Calculated properties

At the MACE-MPA-0 (machine-learned potential) level, the (010) surface of WP2 in Cmc21 (11.2 Å film) shows a surface energy of 1.21 J/m2.
According to LDA, SiGe5N8 in I-4 (remark: doubtful: it includes the strain energy of another functional's geometry) has a formation energy of -0.58 eV/atom.
According to MACE-MPA-0 (machine-learned potential), the NbW₄(0 1 0) surface in #69 (4.5 Å thick layer) has a surface energy of 2.92 J/m2.
At the PET-OMat-S+D3(BJ) (machine-learned potential) level, Cd₃HgSSe₃ in #160 shows a volume of 28.0 Å3/atom.
Measurements on bulk CoFe (phase not stated) find a band gap of 0 eV (metallic, no gap). At the LDA level, the (110) surface of CoFe in Pm-3m (15.6 Å film) shows a theoretical electronic band gap of 0.00 eV.
According to rVV10, Fe2P2S3Se3 in Cm has an average layer-to-layer distance of 6.510 angstrom.
According to PBE, the TaSi(0001) surface in #194 (4.9 Å thick layer) has a theoretical electronic band gap of 0.00 eV.
At the MACE-MPA-0 (machine-learned potential) level, In₂TeSe in #31 shows a B_0 of 19 GPa.
At the SevenNet-0 (machine-learned potential) level, a Zn_In center in InGaAl₃N₅ in #160 (substituted fraction x = 1/4) shows a substitution energy of -0.02 eV.
According to r²SCANh, CdBe₃SSe₃ in #160 has a theoretical max. energy gap near E_F of 3.597 eV and a theoretical energy separation between the highest filled and lowest empty states of 3.597 eV.
According to LDA, the CoAgCu(1 1 0) surface in #107 (3.7 Å thick layer) has a total magnetic moment per atom of 0.59 μB per atom.
According to HSE03, an ultrathin sheet of CrCl₃ in #12 (1 ML) has an E_vac − E_CBM of 4.55 eV.
According to PBEsol, the K₂PtC₂(112̄0) surface in #164 (10.2 Å thick layer) has an E_vac − E_CBM of 1.73 eV.
At the PBE0@PBE level, the LaYO₃(112̄0) surface in #156 (3.8 Å thick layer) shows an ionization potential of 5.92 eV.
According to SevenNet-l3i5 (machine-learned potential), Lu₆AlGaO₁₂ in #148 has an elastic Debye temperature θ_D of 409.2 K.
At the vdW-DF-cx level, a sheet of InS in R3m (4 layers) (remark: doubtful) shows an E_vac − E_CBM of 5.04 eV.
At the HSE06@PBE level, a (112̄0)-oriented film of MgCdS₂ (roughly 8 Å in thickness, a {110} face of the cubic parent, outermost sulfur substituted with tellurium) shows an ionization potential of 5.50 eV.
According to rVV10, the IrPd₂NiGe₂(0 1 0) surface in #11 (7.5 Å thick layer) has a D(E) averaged from about 0.2 eV below to about 0.2 eV above E_F of 0.512 states/eV per atom.
At the PET-OMAD-S (machine-learned potential) level, a Sc_Ti center in TiMoS₂Te₂ in #156 (substituted fraction x = 1/4) (remark: doubtful: it includes the strain energy of another functional's geometry) shows a substitution energy of -0.49 eV.
At the r2SCAN level, Cd₂HF₃ in #224 shows a volume of 12.8 Å3/atom.
According to PBEsol, Pb₃Se₂Te in #11 has a volume of 30.0 Å3/atom.
At the PBEsol level, the ferroelectric LiTaO₃(112̄0) surface in #161 (5.1 Å thick layer) shows a surface energy of 1.13 J/m2.
At the HSE06@PBE level, the In₂PAs(112̄0) surface in #156 (8.4 Å thick layer) shows an E_vac − E_CBM of 3.70 eV.
According to r²SCAN+rVV10, the (10-10) surface of Mg4PBr5 in P-62m (13.6 Å film) has a theoretical direct band gap of 3.026 eV.
At the PBE level, Pb₃Si₂C in #119 shows a D(E) averaged from about 0.4 eV below to about 0.4 eV above E_F of 0.212 states/eV per atom.
According to HSE06@PBE, the Mg₂SnO₄(0 1 0) surface in #55 (14.7 Å thick layer) has a theoretical direct band gap of 4.800 eV.
According to LDA, a (101̄0)-oriented film of ZnO (thickness ≈ 11 Å, Cd substituted for the outermost Zn) has an E_vac − E_CBM of 5.13 eV.
According to PBEsol, a V_O⁰ center (next to 1 Ge) in MgGeFe₄O₈ in #216 (pure-element reservoirs, 28-atom supercell) has an E_f of 3.30 eV.
According to LDA, Na₃In₂CoO₆ in #12 (remark: doubtful) has an electron effective mass of 3.65 m₀.
At the RPBE level, a (100)-oriented film of IrO₂ (ca. 11 Å thick) shows a D(E) averaged from about 0.2 eV below to about 0.2 eV above E_F of 0.803 states/eV per atom.
At the PBE+D3(BJ) level, an ultrathin sheet of BiSbTe₃ in #160 (3 monolayers) (remark: doubtful) shows an E_vac − E_CBM of 4.45 eV.
At the PET-MAD-S 1.6 (machine-learned potential) level, the (100) surface of Ba2ZrS4 in I4/mmm (4.9 Å film) shows a surface energy of 0.44 J/m2.